First-principles data

compound, space group, case, theory, remark, minimum optical phonon frequency ω_min at the Γ point (imaginary modes negative) [cm-1]
ordered AlAs0.5Sb0.5, "R3m, #160", under biaxial strain of -1% in the (11-20) plane, DFT (PBE), -, 57.39
LiTaO3, R-3c, -2.25% uniaxial strain along [1-100], DFT (PBEsol), -, -175.1
Cu3Mn, "Pm-3m, #221", -, MACE-MPA-0 (machine-learned potential), not the ground state, 147.4
Hf2P2S, P-3m1, -, PET-OMAD-S+D3(BJ) (machine-learned potential), doubtful: it relaxed to a cell whose proportions differ from the given one's by over 8%, -40.45
ReSSe, -, sheet, DFT (PBEsol), -, 152.8
MgB2I8, "P-3m1, #164", -, PET-OMat-S+D3(BJ) (machine-learned potential), -, -38.82
SbBN2, "P-6m2, #187", constrained to the AlBN2 lattice, rVV10, -, -1123
ordered In0.5Al0.5P, "P-4m2, #115", +1% uniaxial strain parallel to [110], GFN1-xTB (tight binding), -, 67.98
ordered Si2.75Ge0.25N4, "P1, #1", -, SevenNet-l3i5+D3(BJ) (machine-learned potential), -, 157.0
InAl2As3, P3m1, "+2.4% uniaxial strain along [0001], other dimensions held", GFN1-xTB (tight binding), -, 11.49
Ag2La, "P6/mmm, #191", constrained to the LaZn2 lattice, DFT (LDA), -, 69.99
cinnabar-type mercuric telluride, -, -, r2SCAN+rVV10, -, 23.48
Sn2Ge3Si7, "Cm, #8", -, PET-MAD-S 1.6 (machine-learned potential), -, 44.05
ordered Sc0.8Ga0.2N, "Immm, #71", -, SevenNet-0 (machine-learned potential), -, 109.8
zinc-blende indium(III) phosphide, "F-43m, #216", "ε = -3% along [110], all other strain components zero", GFN1-xTB (tight binding), -, 348.2
rock-salt TiN, Fm-3m, "+1.5% biaxial strain in the (001) plane, other dimensions held", GFN1-xTB (tight binding), -, 249.2